Q: What does PBEsol give for Co substituting for Al at the Σ3 (112)[1-10] symmetric tilt grain boundary in NiAl with the CsCl structure (one impurity atom per 0.80 nm²) (remark: not checked against measurements)?
A: The ΔW_sep per solute atom (Rice-Wang), solute at the most stable site of either fracture surface, negative for embrittlement is 0.33 eV.

Task: estimate the HSE06-D3(BJ)//r2SCAN+rVV10 result for the reaction Ga(TMEDA)* + 3 F* → Ga vacancy + GaF3(TMEDA)(g) (TMEDA = tetramethylethylenediamine) at a top Ga atom (originally bonded to 5 F) on five-coordinate site of GaF₃(01-12) (2.01 nm² surface cell) (remark: not checked against measurements).
Answer: energy change on desorption of the etch product 5.02 eV